Computed values

Within r2SCAN+rVV10//rev-vdW-DF2, splitting of CHCHCHC* into CHCHC* and CH* on the (0001) face of ruthenium with preadsorbed oxygen at 11.8 × 10¹⁴ cm⁻² (1.02 nm² cell) (remark: the same calculation in rev-vdW-DF2 missed its lab check on clean surfaces' barriers) is found to have an E_a from the adsorbed reactant of 1.00 eV and a ΔE_TS relative to the clean surface (gas-phase reference for both) of 2.52 eV.
SiH2OH* → SiH2* + OH* on Si-terminated tetragonal MoSi2(112) was studied in optB88-vdW//rev-vdW-DF2 (remark: the same calculation in rev-vdW-DF2 missed its lab check), where its E_a from the adsorbed reactant equals 0.10 eV.
Within rev-vdW-DF2, the reaction Rh(hfac)(CO)2* → Rh(CO)2* + hfac* on Rh(111) (hfac: hexafluoroacetylacetonate) (remark: this method missed its lab check) is found to have an E_a from the adsorbed reactant of 0.87 eV and a transition-state level on the energy profile, with the gas-phase reactant as zero of -2.52 eV.
Within RPBE//rev-vdW-DF2, CCCHCHCC* → CHCHCC* + C2* on Mo(321) is found to have an E_a from the adsorbed reactant of 1.11 eV.